| compound | symmetry | case | theory | remark | result |
|---|---|---|---|---|---|
| amorphous gallium zinc oxide with an atomic Ga:Zn ratio of 1:2 | - | O atom (neighbours Ga at 1.89 Å (which has 4 O), Zn at 2.00 Å (4 O), Zn at 2.04 Å (3 O), Zn at 2.11 Å (5 O); 2.8 Å from the defect) at an O vacancy (charge +2; the missing O was bonded to 1 Ga and 3 Zn; nearest metals Zn at 2.1 Å, Zn at 2.3 Å, Zn at 2.5 Å, Ga at 3.1 Å and Zn at 3.3 Å) | r²SCAN ΔSCF | not checked against measurements; a learned potential made the glass; includes a lasting rearrangement of the glass; without the cell's charged background, about 0.2 eV higher per unit of positive charge | O 1s core-level shift (CLS) from the mean O binding energy in the pristine film 0.18 eV |
| monoclinic HfO2 | P21/c | Ta on Hf's site next to interstitial H, charge -1, spin 1/2, about C1 symmetry, nucleus: Hf with 7 O at 2.07 to 2.25 Å, 3.49 Å from the atom with the most spin | hybrid DFT (HSE06) | - | Voronoi atomic spin population ρ 0.006 electrons; d-orbital spin population in the atom's PAW sphere 0.006 electrons |
| bare Ag(111) | - | ordered monolayer of the carboxylic acid C12H24O3 (R-COOH → RCOO* + ½ H2, R = 11-hydroxyundecyl), 3.97 molecules per nm², 2 per cell | rev-vdW-DF2 | this kind of calculation missed its lab check; such tilts were far too large | average angle between the molecular tails and the surface normal 50 ° |
| amorphous In-Zn oxide (In:Zn = 2:1) | - | O atom (bonded to 3 In; 3.38 Å from the defect) at an O vacancy (charge 0; the missing O was bonded to 4 In; nearest metals In at 1.4 Å, In at 2.0 Å, In at 2.4 Å, In at 2.8 Å and Zn at 3.7 Å) | DFT (r2SCAN) | such values missed their lab check; a learned potential made the glass | ¹⁷O C_Q 4.90 MHz; quadrupole asymmetry parameter η 0.31 |
| an extra Co atom in amorphous SiOₓ with x = 1.5 | - | charge -1, Fermi level at mid-gap, mean over cells' lowest sites | HSE06 on r²SCAN geometries | not checked against measurements; the glass is a bond-switching model | solution energy relative to a free Co atom -0.44 eV |
| Hf(NH)Cl3(ads) → Hf(NH)Cl2(ads) + Cl(ads) on HfN(100) with mixed Hf/N termination | - | - | rev-vdW-DF2 | this method missed its lab check | activation energy (Ea) relative to the adsorbed reactant state 0.90 eV |
| ScAl | Pm-3m, No. 221 | cadmium diffusing by the vacancy mechanism, replacing aluminum, with an aluminum-site vacancy as its partner | DFT (r2SCAN) | - | net atomic charge of Cd from Bader analysis, lowest-energy state -1.17 e; m_Cd, lowest-energy state 0 μ_B; ground-state relaxation volume 2.8 Å³; shortest Cd-Sc distance in the lowest-energy state 2.93 angstrom; shortest Cd-Al distance in the lowest-energy state 3.32 angstrom |
| anatase TiO2(001) ALD starting surface with 4.7 terminal hydroxyls (OH) per nm² | - | reaction O-H* + SiCl4 → O-SiCl3* + HCl (first ligand exchange), 1.28 nm² simulation cell | r²SCAN+rVV10 | not checked against measurements | reaction energy at the most stable site found, from separated reactants to separated products -0.52 eV |
| corundum (Al2O3) | - | Te_O defect, net magnetization 1 μB (q = +1), 0 μB (q = 0) | DFT (r2SCAN) | this method missed its lab check | transition level ε(0/+) measured from the VBM 3.00 eV; transition level ε(0/+) measured down from the CBM 4.15 eV |
| w-AlN | - | (Si_Al–Ge_Al) defect complex, charge +1, spin 1/2, about Cs symmetry, nucleus: N with 1 Si at 1.72 Å, 2 Al at 1.89 Å and 1 Ge at 2.24 Å, 2.24 Å from the atom with the most spin | hybrid DFT (HSE06) | this charge is never the stable one | spin-up minus spin-down p occupation in the atom's PAW sphere 0.137 electrons |
| W substituting for Al at the Σ7 (321)[-111] symmetric tilt grain boundary in CsCl-type RuAl | - | 1.0 solute atoms per nm² | DFT (r2SCAN) | the solute's site lies off the boundary plane | shortest W-Ru contact 2.54 angstrom; shortest W-Al contact 2.91 angstrom; net atomic charge of the W solute from Bader analysis 0.89 e; segregation-induced normal expansion of the grain boundary, relative to the undecorated boundary 0.03 angstrom |
| an α-In2Se3-type monolayer of AlInSe3 (Se-Al-Se-In-Se from the bottom) | - | the polar form is the one with its fourfold metal below, uniform polarization reversal at fixed lattice | DFT (LDA) | not checked against measurements | switching barrier, polar → reversed form 94.36 meV per 5-atom cell; Eb (reversed → polar) 74.91 meV per 5-atom cell |
| second transition state in the aqueous cleavage of the Si-O bond of SiH2(SiH3)-OH (a cluster model of silicon) by water (helped by H3PO4) | - | 3 further explicit waters, etchant at 1 mol/L, associative path; at this point: Si-O breaks and H transfer | B3LYP-D4/C-PCM | - | Si–O distance to the leaving group 2.728 angstrom; unsigned wavenumber of the imaginary mode 556 cm⁻¹ |
| amorphous Si2N2O terminated with 1.7 NH2, 3.4 OH and 3.4 NH per nm² | - | C atom (in C5HF6O2, which has no bond to the surface; bonded to 3 F and C; one of 2 alike) of reacted hexafluoroacetylacetone (enol) (split into C5HF6O2 (with no bond to the surface) and H (on N)), surface coverage 0.85 nm⁻² | PBEsol ΔSCF on r²SCAN+rVV10 geometries | not checked against measurements; one small patch, and a learned potential made the glass; the surface is metastable, as it has a lower form; other products may be lower | core-level C 1s binding-energy shift relative to C bonded to 3 F and C in gaseous Hhfac, a mean over 2 such atoms -2.40 eV |
| reaction Ru(CH3C(O)CHC(CH2)O)(acac)2* → Ru(acac)2* + CH3C(O)CHC(CH2)O* on Ru(10-11) | - | acac: acetylacetonate | rev-vdW-DF2 | this method missed its lab check; close to its periodic image, so may depend on the cell's size | activation energy (Ea) relative to the adsorbed reactant state 1.10 eV |
| an O vacancy near the interface of SiO2 on relaxed Si0.25Ge0.75(001) | - | 0.0 Å into the amorphous SiO2 from interface 1, at a site bonded to 2 Si | TASK | one site in one model; the same calculation in HSE06 missed its lab check | Hubbard U of the defect level, U_eff, with q = -1 as the middle charge state -2.34 eV |
| wurtzite ZnO | P6_3mc, No. 186 | (S_O–Na_Zn) defect complex, charge +1, C1 symmetry, local vibrational mode: the 3rd highest of 3 found about its light atoms, an asymmetric Zn-S-Na stretch, in a phonon gap | DFT (r2SCAN) | its lab check passed, but had no case like this | harmonic wavenumber 298 cm⁻¹ |
| NiSi | Pnma, No. 62 | C_Ni–C_Ni pair (both C atoms off-center), MnP type structure, 96-site supercell, 2.78 Å apart, on lattice sites 2.65 Å apart, sharing no host neighbours, one C beside 3 Si and 1 Ni, one C beside 4 Si | DFT (r2SCAN) | not checked against measurements; may include binding to the vacancy beside C; the interaction reaches far, so further shells and periodic images may matter | Eb (positive if bound) 0.823 eV |
| cubic GaAs | - | Pt_i defect, N_defect = 1E+20 cm-3, zero defect charge | HSE06 (partly with r²SCAN force constants) + T-matrix and Boltzmann transport | the same calculation in r2SCAN missed its lab check; rough, as an atom is too loosely held to be harmonic | lattice thermal conductivity κL at 200 K 22.8 W m⁻¹ K⁻¹; lattice thermal conductivity κL at 400 K 15.0 W m⁻¹ K⁻¹; lattice thermal conductivity κL at 600 K 11.3 W m⁻¹ K⁻¹ |
| bare θ-TaN(0001), ending in Ta | - | surface Ta atom (bonded to 3 N, and to F of the adsorbate; 0.1 Å above the adsorbate-free surface's top heavy atom; one of 5 alike) beside reacted MoF6 (split into F4Mo (on Ta) and 2 × F (on Ta)), surface coverage 1.12 nm⁻² | r²SCAN+rVV10 | the surface is metastable, as it has a lower form; other products may be lower | shortest Ta–N bond length 2.27 angstrom; largest bond length d(Ta–N) 2.30 angstrom; Ta–F(ads) bond length 2.05 angstrom |
| one N atom on free-standing monolayer h-BN with a four-atom hole (one N and its three neighbours) whose 6 rim atoms are replaced by O | - | - | r²SCAN+rVV10 | the atom probably desorbs more easily than it passes; changing places with one of the sheet's atoms may be far easier | ZPE correction to Ea for passing through the sheet, from the adsorbed configuration 0.02 eV |
| S adatom on the mixed Al/Co-terminated CoAl(110) surface | - | 1.5 S/nm², most stable site | rev-vdW-DF2 | - | lowest of the three vibrational frequencies of S (host atoms fixed) 122 cm⁻¹; S vib. freq. (fixed host, 2nd highest of 3 modes) 220 cm⁻¹; highest of three vibrational eigenfrequencies with only the S atom free to move 326 cm⁻¹ |
| Ta at the Σ3 (111)[1-10] symmetric tilt grain boundary of bcc W | - | 0.70 nm² per solute atom | DFT (r2SCAN) | this method missed its lab check | minimum segregation energy over all sites, relative to a substitutional site in bulk W (negative if bound) -0.22 eV |
| a Ge dangling bond (backed by two Si and one Ge) near the interface of SiO2 on relaxed Si0.5Ge0.5(001) | - | 1.4 Å into the Si0.5Ge0.5 from interface 1, total charge 0, reaction: Ge-Cl + H2O → Ge-OH + HCl | hybrid DFT (HSE06) | one path at one site in one model; the climb out of an intermediate well exceeds this barrier; more than one step, with one saddle converged; not checked against measurements | barrier height for the reverse reaction 0.09 eV |